Simulation summary

* orthorhombic Sc₄Ag₄Al₃In (Imm2, No. 44): HSE06 volume per atom 19.5 Å³/atom
* CsRb2GaF6 (P-1): PET-MAD-S 1.6+D3(BJ) (machine-learned potential) volume per atom 19.1 Å³/atom
* hexagonal WC, +3% biaxial strain in the (11-20) plane: HSE06 (remark: without LO-TO splitting) highest-frequency Γ mode without LO–TO splitting 614 1/cm
* monoclinic ZnSbS₃ (C2/m, No. 12): r2SCAN+D3(BJ) formation energy from the elements -0.36 eV/atom
* cubic TiNbMoCu (F4̄3m, No. 216), -0.5% biaxial strain in the (001) plane: r2SCAN+SOC density of states within about 0.2 eV of the Fermi energy 0.944 states/eV per atom, mean magnitude of the group velocity on the Fermi surface 3.463 10⁵ m/s, ΔE vs. the undeformed cell 0.418 meV per atom, average in-plane stress (σxx + σyy)/2 (tensile > 0) -0.847 GPa
* defect zinc-blende Si₃P₄, +1.5% biaxial strain in the (110) plane: vdW-DF volume per atom 20.5 Å³/atom
* trigonal ZrHf₂S₂Se₄ (P3m1, No. 156): MS2 computed energy band gap 0.62 eV
* Cs2PdS2 (Immm): PET-OMAD-S (machine-learned potential) (remark: without LO-TO splitting) highest-frequency Γ mode without LO–TO splitting 313 1/cm